Calculated properties

amorphous InGaZnO4 of low density (5.53 g/cm³), O atom (neighbours Zn at 1.98 Å (which has 3 O), Zn at 2.04 Å (4 O), In at 2.13 Å (6 O), In at 2.14 Å (5 O); 2.67 Å from the defect) at an O vacancy holding one H (charge +1; as H on metal; the missing O was bonded to 2 In, 1 Ga and 1 Zn; nearest metals Ga at 1.7 Å, Zn at 2.0 Å, In at 2.6 Å, In at 2.9 Å and Ga at 3.2 Å)
functional: HSE06 ΔSCF on r2SCAN geometries
remark: not checked against measurements; a learned potential made the glass; without the cell's charged background, about 0.2 eV higher per unit of positive charge
core-level O 1s binding-energy shift (relative to its element's mean in the defect-free film): 0.23 eV